According to r²SCAN on HSE06 geometries, H(i)-N(O) in A-type La2O3 (charge -1, spin 1/2, on the O site with 6 La at a mean 2.73 Å, about C3v symmetry, nucleus: H with 1 N at 1.05 Å and 3 La at 2.38 Å, part of the defect and with the most spin) (remark: this charge is never the stable one) has an A_iso(¹H) of 5.37 MHz, a ¹H dipolar hyperfine coupling T (A∥ = a_iso + 2T) of 10.1 MHz and a net spin within the atom's Voronoi cell of 0.176 electrons.
At the r²SCAN+rVV10 level, the reaction Ca-O + HF → Ca-F + H-O of one molecule with one Ca-O bond in CaMgSi2O6 in the amorphous state (one 2.26-Å bond chosen as typical, the Ca under attack bonded to 6 O, the departing O to 1 Si and 3 Ca at 90°, 117° and 127° to that bond, in the reacted structure) (remark: a learned potential made the glass; other bonds change too; the molecule falls apart with no barrier; the attacked bond doesn't fully break) shows a separation between the Ca under attack and the departing O of 2.43 Å, a distance from the molecule-derived F to the attacked Ca site of 2.56 Å, a separation of the migrating hydrogen from the molecule-derived fluorine of 1.35 Å and a leaving O–transferred H separation of 1.03 Å.
At the ωB97X-D3(BJ) level, the gas-phase protolysis Ru(CH3)Cp(CO)2 + N2H4 → Ru(NH2NH)(CH3)(CO)2 + CpH shows a length of the first reactant's ruthenium–carbon bond undergoing reaction of 2.25 Å, a Ru–C Mayer bond order in the first reactant (reacting bond) of 1.84, a first reactant's Hirshfeld charge on ruthenium of 0.33 e, a length of the hydrogen–nitrogen bond that reacts in the second reactant of 1.02 Å and a H-N Mayer BO (reacting bond, reactant 2) of 0.99.
At the r2SCAN level, MgZnO2 (space group 26, Pmc2₁) with an Sb concentration of 6.6×10²⁰ cm⁻³ on Mg sites (3.12% of them) (chemically ordered alloy, periodic neutral impurities, r2SCAN lattice of the undoped host, spin-orbit coupling neglected) (remark: the same calculation in HSE06 missed its lab check) shows an optical effective mass along a of the undoped host in the rigid-band approximation at the same electron concentration of 0.429 m0, a m*_opt along b (rigid-band model of the undoped host at the same electron density) of 0.448 m0 and a rigid-band optical mass m*_opt along c of the undoped crystal at matched electron density of 0.439 m0.
At the rev-vdW-DF2 level, the band of the bend of NH bonded to three Al (4 modes per cell) at the reacting site before the step N-H* + HfCl4 → N-HfCl3* + HCl on AlN(10-10) surface with each top-layer Al capped by one NH2 and each top-layer N by one H (0.9 nm² surface cell) shows a harmonic band position averaged over modes with intensities as weights of 953 cm-1.
At the RPBE on r²SCAN geometries level, vacancy-mediated migration of vanadium in hexagonal Ta2AlC (P63/mmc) (Al-site substitutional–vacancy pair, vacancy also on the Al site) (remark: not checked against measurements) shows a binding energy of the solute–vacancy pair (positive values mean binding) of -0.07 eV.
At the PBEsol ΔSCF on HSE06 geometries level, an Al atom (bonded to 3 N at 1.86 Å; 2.1 Å from the defect's centre; 0.9 Å into the Al0.25Ga0.75N from the interface at the N face (000-1) of GaN) at an N vacancy (charge +1; 1.6 Å into the Al0.25Ga0.75N from the interface at the N face (000-1) of GaN) in a stack of pseudomorphic Al0.25Ga0.75N on GaN(0001) (remark: atoms' shifts narrowly missed their lab check; one small model of the interface; the alloy is an ordered stand-in; the frozen core made Al's shifts 12% off in test molecules) shows an Al 2p BE shift (reference: mean line position inside defect-free Al0.25Ga0.75N) of 0.70 eV, an Al 2p initial-state shift with respect to the average binding energy in the interior of the Al0.25Ga0.75N without the defect of 1.05 eV and a final-state contribution to the Al 2p binding-energy shift relative to the mean line inside defect-free Al0.25Ga0.75N of -0.35 eV.
At the r²SCAN on r²SCAN+rVV10 geometries level, a surface Ge atom (bonded to Si and 2 Ge, and to Mo of the adsorbate; 0.5 Å below the adsorbate-free surface's top heavy atom) beside intact adsorbed MoO2Cl2 on adsorbate-free (100) surface of Si0.5Ge0.5 with p(2×2)-ordered tilted dimers (adsorbate coverage of 0.82 per nm²) (remark: one random arrangement of the alloy; at best metastable, as a reacted form is lower) shows a ground-state q_Bader(Ge) of -0.12 e and a final-state partial charge on Ge from Bader analysis, including the charge of the core hole of -0.56 e.
According to ωB97M(2) with measured sublimation enthalpies and rev-vdW-DF2's formation energy of the solid, Ti(N(CH3)2)4(gas) + 2 SiHCl3(gas) → TiSi2(solid) + 4 HCN(gas) + 4 CH4(gas) + 6 HCl(gas) (remark: the same calculation in ωB97M-V missed its lab check) has a ΔrH(298 K) of 7.51 eV.
According to r2SCAN, an O atom (bonded to 2 In and 2 Zn; 3.01 Å from the defect) at an O vacancy holding two H (charge 0; as two H on metals; the missing O was bonded to 2 In and 2 Zn; nearest metals In at 2.1 Å, Zn at 2.2 Å, Zn at 2.4 Å, In at 2.8 Å and Zn at 3.0 Å) in a-InZnO (In:Zn = 1:2) (remark: not checked against measurements; a learned potential made the glass; includes a lasting rearrangement of the glass; with the core hole its sign may differ) has an initial-state O 1s core-level binding energy shift relative to the O average in the defect-free film of 0.13 eV and a defect-induced initial-state shift in the O 1s binding energy of the same atom of -0.07 eV.
At the B3LYP-D4/C-PCM level, acidic Cd–S hydrolysis (cluster: Cd(OH)(H2O)2-SH, model for: CdS, etchant: aq. H3O⁺) (3 additional explicit water molecules, 1 M etchant, hydrolysis) (remark: this method missed its lab check; the metal has fewer neighbors than in many solids, so may react far more easily than its film; the metal may hold too few waters; ωB97M-V's barriers on metals are below measured ones) shows a G(top) − G(bottom) at 25 °C for the two points that set the ωB97M-V barrier of 57.3 kJ mol⁻¹.
According to r2SCAN, cubic ScN (Fm-3m) (stretched along [100], otherwise unconstrained) has a volume change at 1% tensile strain of 0.6 % and a volume change at 2.5% tensile strain of 1.5 %.